ZrS2 (#11) by PET-OMAD-S (machine-learned potential) -> direction-averaged lattice contribution to the thermal conductivity at room temperature 10.41 W/(m K), direction-averaged lattice contribution to the thermal conductivity at room temperature with every element isotopically pure 10.79 W/(m K) [measured: ZrS2 (P-3m1): thermal conductivity 2.22 W/(m K)]
CsRb3Ni2O4 (#38) by DFT-HSE06 -> calculated energy gap 3.8 eV
PtLiZn (#107), at the lattice parameters of PtAuZn by DFT-PBEsol -> ρ_ab (phonon-limited, 300 K) 8.842 micro-ohm cm, ρ_ph(300 K) along c 16.91 micro-ohm cm, electron-phonon coupling parameter 0.345, electron mean free path at room temperature 12.02 nm
chalcopyrite ZnSnP2 (I-42d) by HISS+SOC -> calculated energy gap 2.0 eV [measured: band gap 1.45 eV (chalcopyrite, 300 K, direct, undoped)]
cubic Cu3N, under uniaxial strain of -1.5% in the [111] direction by DFT-HSE06 -> cell length a 3.815 Å, crystallographic density D_x 6.121 g cm⁻³, average nearest-neighbor distance ⟨d_NN⟩ 1.908 Å, shortest N–X distance (X in the first shell) 1.908 Å, distance from nitrogen to the furthest atom in its first coordination sphere 1.908 Å, avg. transverse strain ε_T 0.625 % [measured: unstrained Cu3N (Pm-3m): density 5.84 g/cm³ (298 K); unstrained Cu3N (anti-ReO3, Pm-3m): a = 3.82 Å]
rock-salt CsF (#225) by HSE06@PBE -> calculated lowest direct bandgap 7.727 eV
PbTiF6 (#225) by DFT-r2SCAN -> frequency of the lowest Γ-point optical mode (negative values denote imaginary frequencies) -26.05 1/cm
WRuCu2 (#63) by DFT-HSE06 -> near-Fermi-level density of states (DOS, window half-width ≈ 0.2 eV) 0.458 states/eV per atom
Na3LuBr6 (#146) by DFT (LDA) (remark: doubtful: it includes the strain energy of another functional's geometry) -> ΔE_f -1.9 eV per atom
monoclinic NaN3 by PET-OMAD-S+D3(BJ) (machine-learned potential) -> ΔE_f -0.3 eV per atom [measured: NaN3 (R-3m): formation enthalpy 21.71 kJ/mol (298 K)]
Ag3SO4F (#215) by HSE03+SOC -> calculated energy gap 2.3 eV
NbTiN (#129) by DFT-PBEsol -> K_0 214 GPa
Ga6AlAsSb6 (#44), under uniaxial strain of +0.5% in the [100] direction by DFT-r2SCAN -> calculated energy gap 0.6 eV
Ag3LuBr6 (#146) by DFT (LDA) (remark: doubtful) -> hole conductivity effective mass (directional harmonic mean) 1.856 mₑ
Sc2Co3Ga (#166), under uniaxial strain of -0.5% in the [1-100] direction by DFT-r2SCAN (remark: without LO-TO splitting) -> top zone-centre optical mode 342 1/cm
Ba2ZnSn (Fm-3m) by SevenNet-0 (machine-learned potential) -> ΔE_f -0.5 eV per atom
SnPtS2TeSe (C2/m) by r²SCAN+D3(BJ) -> shortest S–X distance (X in the first shell) 2.398 Å, distance from sulfur to the furthest atom in its first coordination sphere 2.621 Å
FeS (P4/nmm), +2% uniaxial strain along [100], other dimensions held by r²SCAN+D3(BJ) (remark: without LO-TO splitting) -> top zone-centre optical mode 419 1/cm
HfNi2Cu3 (#65) by PET-OMat-S (machine-learned potential) -> atomic volume 13 A^3/atom
InGa2BAs4 (#160), biaxially strained by -1.6% in the (0001) plane by PET-MAD-S 1.6 (machine-learned potential) -> strain energy E_s 5.070 meV per atom, mean biaxial stress (tension positive) -2.404 GPa
ZrCo2P2 (#164) by DFT-HSE06 -> frequency of the lowest Γ-point optical mode (negative values denote imaginary frequencies) 182.3 1/cm
anti-CdI2-type Ti2O, under uniaxial strain of +1% in the [1-100] direction by DFT-PBEsol (remark: without LO-TO splitting) -> top zone-centre optical mode 502 1/cm
CrCu3 (#225) by DFT (LDA) (remark: not the ground state) -> near-Fermi-level density of states (DOS, window half-width ≈ 0.2 eV) 0.780 states/eV per atom, mean Fermi velocity ⟨v_F⟩ 3.083 10⁵ m/s, near-E_F spin polarization 17.44 %, largest atomic spin magnetic moment 2.796 Bohr magnetons
Cl (#14) by r²SCAN+D3(BJ) -> frequency of the lowest Γ-point optical mode (negative values denote imaginary frequencies) 62.64 1/cm
Y2TaNbSi2 (#115) by DFT-HSE06 -> near-Fermi-level density of states (DOS, window half-width ≈ 0.2 eV) 0.859 states/eV per atom
Li2Cu3Ni3 (Fmmm) by DFT-r2SCAN -> crystallographic density D_x 7.224 g cm⁻³, average nearest-neighbor distance ⟨d_NN⟩ 2.467 Å, cell length a 6.917 Å, b-axis lattice constant 7.038 Å, lattice constant c 7.188 Å, average distance between Cu and its 12 nearest neighbours 2.492 Å
Ga3P2As (#44) by B1WC -> calculated energy gap 2.2 eV
Zr2Ti2GeSi (#99), biaxially strained by +1% in the (001) plane by DFT-HSE06 (remark: without LO-TO splitting) -> top zone-centre optical mode 347 1/cm
Cd3PFI2 (#6) by optB88-vdW -> effective mass of electrons 0.19 mₑ
Y2IrAuC (#123) by DFT-PBEsol -> atomic volume 19 A^3/atom
HfPtNiIn (F-43m) by PET-OMat-S (machine-learned potential) -> ΔE_f -0.6 eV per atom
RbKAu2SeS (Amm2) by SCAN+rVV10 -> calculated energy gap 2.1 eV